Calculated properties

hexagonal CuTiGe (space group No. 186); PET-OMAD-S (machine-learned potential); polycrystalline shear modulus in the Voigt-Reuss-Hill approximation: 75.47 GPa; Young's modulus (Voigt–Reuss–Hill average): 190.8 GPa; elastic stiffness constant C11: 253.4 GPa; elastic stiffness constant C12: 110.4 GPa; elastic stiffness constant C13: 79.13 GPa; elastic stiffness constant C33: 190.4 GPa
Mg2YAs2 (space group P-3m1); DFT (PBEsol) (remark: without LO-TO splitting); highest Γ-point phonon frequency: 285 cm^-1
tetragonal RhPt (space group No. 141), neutral Pt-on-Rh antisite, 32-atom supercell; mBEEF; DOS near EF (about ±0.4 eV): 1.498 states/eV per atom
Ca2Mg3Ir (space group P63/mmc), La substituting for Ca, 1 in 12; vdW-DF; DOS near EF (about ±0.4 eV): 0.599 states/eV per atom
VPd3 (space group Pm-3m); PBEsol+DMFT; largest paramagnetic-state d-shell local moment at long times: 1.715 μ_B; largest unscreened (instantaneous) d-shell local moment: 2.435 μ_B
cubic ScNiSn(110) (space group No. 216), 8.6 Å thick; mBEEF; DOS near EF (about ±0.2 eV): 0.666 states/eV per atom
orthorhombic Pt₅Cu₂Ga(100) (space group No. 55), 8.1 Å thick; r²SCAN+SOC; work function Φ: 5.0 eV
orthorhombic MgCd₂HgTe₄ (space group No. 38), neutral Mg vacancy defect, vs. pure elements, 32 atoms/cell; DFT (PBEsol); formation enthalpy: 3.4 eV
Cu₈Al, (100)-oriented slab, approximately 8 Å thick, {110} in cubic notation, with nickel replacing the outermost copper; DFT-LDA; calculated band gap: 0.0 eV
monoclinic ScAgP₂O₇ (space group No. 5), neutral O vacancy defect (site 3 of 4), vs. pure elements, 33 atoms/cell; HSE06 hybrid DFT (remark: doubtful: it includes the strain energy of another functional's geometry); formation enthalpy: 4.7 eV
trigonal Sr₆Pt₂Pd(10-10) (space group No. 162), 12.7 Å thick; DFT-LDA (remark: doubtful: it includes the strain energy of another functional's geometry); E_surf: 0.9 J m-2
Zr4PtGa (space group P4/mcc), (101) surface, 4.2 Å film; AM05; work function Φ: 3.3 eV
monoclinic CuGaOS(001) (space group No. 14), 14.7 Å thick; HSEsol (remark: doubtful: it includes the strain energy of another functional's geometry); E_surf: 0.7 J m-2
tetragonal germanium disulfide (space group No. 122), neutral Ge self-interstitial, 30-atom supercell; HSE06 hybrid DFT; calculated largest gap near EF: 2.277 eV; calculated energy gap between occupied and unoccupied states: 2.277 eV [experiment: undoped GeS2 (amorphous): optical gap 3.07 eV]
Au3InAl (space group P21/m), (010) surface, 8.5 Å film; DFT (PBEsol); work function Φ: 4.6 eV
rhombohedral Sr₃YRhO₆ (space group No. 167), substitutional Ir on the Rh site, site fraction 1/4; DFT-LDA; calculated largest gap near EF: 1.953 eV; calculated energy gap between occupied and unoccupied states: 1.953 eV
tetragonal MgZrN₂(110) (space group No. 141), 7.9 Å thick; HSE06 hybrid DFT; calculated band gap: 1.7 eV
triclinic Cu₄Si₂Te₅Se (space group No. 1); r2SCAN meta-GGA; atomic volume: 25 Å³/atom
orthorhombic NaNiO₂ (sodium nickel oxide) (space group No. 59), (010)-oriented surface, 9.0 Å thick; HSE06 hybrid DFT; electron affinity (EA): 4.1 eV
trigonal PtSeTe (space group No. 156); HSE06 hybrid DFT; DOS near EF (about ±0.4 eV): 0.275 states/eV per atom
orthorhombic V₂TiMoO₈ (space group No. 71); DFT (PBEsol); compression modulus: 240 GPa
BaPt3Cu2 (space group P6/mmm), neutral H interstitial, 36-atom cell; vdW-DF2; DOS near EF (about ±0.4 eV): 0.459 states/eV per atom
stannite-type copper zinc germanium selenide, substitutional Ta on the Cu site, site fraction 1/8; r2SCAN meta-GGA; ΔE_sub: 1.8 eV
tetragonal Ir₅Ge₇ (space group No. 107), substitutional Fe on the Ir site (5-fold site), site fraction 1/15; DFT (PBEsol); DOS near EF (about ±0.4 eV): 0.416 states/eV per atom
orthorhombic Ca₃MgSO₃ (space group No. 38); mBJ (remark: doubtful); CBM effective mass: 0.75 m_e
triclinic CoPt₄Cu₅(001) (space group No. 2), 11.3 Å thick; r²SCAN+rVV10; work function Φ: 5.1 eV
orthorhombic Pd₈AuSn₂ (space group No. 71), neutral Pd vacancy defect (next to 1 Au, 8 Pd and 3 Sn), 33-atom supercell; r2SCAN meta-GGA; DOS near EF (about ±0.4 eV): 0.399 states/eV per atom
orthorhombic RhSi₂ (space group No. 64), neutral Si self-interstitial, 48-atom supercell; DFT-LDA; DOS near EF (about ±0.4 eV): 0.279 states/eV per atom
CsKCl2F2 (space group I4mm), Ba substituting for Cs, 1 in 5; r²SCAN+D3(BJ)-ATM; total magnetization of the cell: 1 μ_B; max. atomic spin moment ms: 0.456 μ_B
ScNi4Au (space group F-43m); SCAN+rVV10; DOS near EF (about ±0.4 eV): 0.927 states/eV per atom
ZrTi2C3 (space group I4/mmm), N substituting for C (next to 2 Ti and 4 Zr), 1 in 15; r²SCAN+SOC; ΔE_sub: -2.5 eV
monoclinic TaWReS₆ (space group No. 8); rVV10; atomic volume: 19 Å³/atom